[HSE06] BrH3N [Cm]: calculated band gap = 4.72 eV
[rev-vdW-DF2] ErLiS2 [R-3m] (remark: 4f moments left out): magnetic moment per atom = 0.00 μ_B/atom
[r2SCAN+U] Mg3Ni4O8 [R-3m]: calculated min. direct gap = 1.53 eV
[r2SCAN+rVV10] CeGaI [P-3m1]: ΔE_f = -1.21 eV per atom
[r2SCAN+rVV10] ordered CsCaBr0.5Cl2.5 [P4/m]: ρ_calc = 3.16 g/cm^3, E_hull (compound itself excluded from the hull) = 6 meV/atom, cohesion energy = 4.00 eV per atom
[HSE06] CuNiF6 [R-3]: calculated band gap = 1.39 eV
[r2SCAN] Cs2F4Mg [I4/mmm]: ΔE_f = -3.34 eV per atom
[PBE] LiNiFeF6 [Cm]: atomic volume = 11.4 Å³ per atom